DFT results

zincite (ZnO), S_O–Sn_Zn complex, q = +2, C3v by RPBE at r²SCAN's lattice (remark: further local modes may be missing) → average distance between the defect S atom and 3 neighboring Zn atoms 2.271 Å